HSE06 predicts that a Br atom occupying a Cl lattice site (Br_Cl) (site 2 of 2) in KInCl3 in No. 146 (8.33% Br-doped) has an a-axis lattice constant of 7.612 Å, a c-axis lattice parameter of 19.75 Å, an average nearest-neighbor distance at the doped site of 2.728 Å and an atomic volume change ΔΩ/Ω_0 of 1.179 %.
rVV10 predicts that Hf2TaSSe5 in No. 8 has a formation energy per atom of -1.1 eV per atom.
r2SCAN gives the Pt7Au2(0001) surface in No. 162 (13.7 Å thick film) a surface energy γ of 1.6 J/m2.
PBEsol gives the DyAu2In(110) surface in No. 225 (4.9 Å thick film) a spin polarization near E_F of -79.19 % and a largest single-site spin moment (m_max) of 4.538 μB.
r2SCAN predicts that CaCuAl in Pnma has a mean atomic volume of 20 A^3/atom.
PBEsol gives a (010) film of V2FePt3 (approximately 11 Å in thickness, {110}-oriented with respect to the parent tetragonal axes) (remark: not the ground state; doubtful: a reported test of magnetic order or of stability may not show what is said of it) a magnetic moment per atom of 0.1 μ_B/atom.
BEEF-vdW predicts that an Ir atom occupying a vanadium lattice site (Ir_V) in scheelite LuVO4 (1 out of 4) (remark: doubtful: it includes the strain energy of another functional's geometry) has an energy of substitution of 7.9 eV.
HSE12s gives Ta3Re3S11Cl in No. 1 (dopants close together) (remark: doubtful: it includes the strain energy of another functional's geometry) a pair interaction energy E_int (negative values indicate attraction) of 0.554 eV.
WC gives TiV2NbO8 in No. 6 an average DOS within approximately ±0.4 eV of the Fermi level of 0.343 states/eV per atom, a spin polarization near E_F of 53.31 % and a largest single-site spin moment (m_max) of 1.305 μB.
LDA predicts that a neutral Zr vacancy in ZrIrIn5 in P4/mmm (28-atom cell, from the pure elements) (remark: doubtful: it includes the strain energy of another functional's geometry) has a formation energy of 0.8 eV.
HISS predicts that BaSr2CrF8 in P-1 has a magnetic moment per atom of 0.3 μ_B/atom.
PBEsol+DMFT predicts that the (100) surface of InNiO3 in Pnma (10.6 Å film) has a max. long-lived d moment (PM state) of 1.077 μB and a largest instantaneous d-shell magnetic moment of 1.479 μB.
r2SCAN gives a (100) film of Sc3PdO (film thickness ~9 Å, plane indexed on the ordered lattice, In replacing the outermost Sc atoms) an average DOS within approximately ±0.2 eV of the Fermi level of 0.711 states/eV per atom.
mBEEF gives a neutral vacancy on the W sublattice (V_W) (14-fold site) in HfTa5W6 in No. 12 (24-atom supercell) an average DOS within approximately ±0.4 eV of the Fermi level of 0.951 states/eV per atom.
MS2 gives the ScInSe2(11-20) surface in No. 166 (5.8 Å thick film) (remark: doubtful: it includes the strain energy of another functional's geometry) a surface energy γ of 0.7 J/m2.
r2SCAN+rVV10 predicts that a neutral C interstitial defect (C_i) in Co8Ge in No. 139 (27-atom supercell) has an average DOS within approximately ±0.4 eV of the Fermi level of 0.855 states/eV per atom, a spin polarization near E_F of -63.67 %, a net μ_spin per cell of 38.73 μB and a largest single-site spin moment (m_max) of 1.907 μB.